DFT results

r2SCAN meta-GGA gives the (100) InNTi3 surface (C2/m) (4.4 Å thick) a calculated bandgap of 0.00 eV.
r2SCAN meta-GGA gives a neutral V_Hg center (next to 3 S and 1 Te) in Cd2Hg2STe3 (P3m1) (32-atom simulation cell, with respect to the elemental phases) (remark: doubtful) a formation energy E_f of 1.59 eV.